DFT results

W_In + H near the interface of amorphous HfO2 on amorphous In3GaZn2O8 (3.0 Å into the amorphous In3GaZn2O8 from interface 1) was studied in TASK (remark: one site in one model; the glass itself may hold the carrier; the passivant doesn't stay bonded at the defect; the same calculation in HSE06 missed its lab check), where its transition level above valence band of amorphous In3GaZn2O8 (+4/+3) equals 1.59 eV and its transition level above valence band of amorphous In3GaZn2O8 (+3/+1) equals 1.62 eV. Within HSE, W on In's site with added H near the interface of amorphous Al2O3 on amorphous In3GaZn2O8 (2.5 Å into the amorphous In3GaZn2O8 from interface 1) (remark: one site in one model; a metastable level; the glass itself may hold the carrier; includes a wider rearrangement of the stack; this method missed its lab check) is found to have a transition level above valence band of amorphous In3GaZn2O8 (+3/+2) of 1.91 eV.